Simulation summary

[r²SCAN] AcAg (space group #221): shear modulus = 20 GPa, elastic modulus = 52 GPa
[HSE06+D3] SbTe2F6 (space group #2): magnetic moment per atom = 0.00 μB per atom
[a fit to the RPA's screening (on r2SCAN's bands)] AlCl3 (space group C2/m): screening parameter μ = 1.30 Å⁻¹
[r²SCAN] RbLuW2O8 (space group #164): atomic volume = 19.6 Å^3/atom
[r²SCAN] Fe7Ni (space group #229): incompressibility = 193 GPa
[r2SCAN+rVV10] K2S5 (dipotassium pentasulfide) (space group #19): shear modulus = 9 GPa, elastic modulus = 24 GPa
[r²SCAN] Cu4Sn (space group I4/m): D_calc = 9.19 g/cc, energy above the convex hull of competing phases = 50 meV per atom, cohesive energy = 3.72 eV/atom, density of states at the Fermi level = 0.24 per eV per atom
[r²SCAN] Nb (space group Pm-3n), (211) surface, slab: large: F adsorption energy (r2SCAN) = -2.42 eV